| crystal | space group | functional | volume per atom [A^3/atom] |
|---|---|---|---|
| LaPd$_2$Sn$_2$ | P4/nmm, #129 | r2SCAN meta-GGA | 22.8 |